Gd at the Mo position in 2H-molybdenum(IV) sulfide (space group P63/mmc) was studied in DD-RSH-CAM, where its minimum Gd–S interatomic distance in charge state -3 equals 2.60 Å and its Gd displacement from the ideal lattice site, charge state -3 equals 0.01 Å.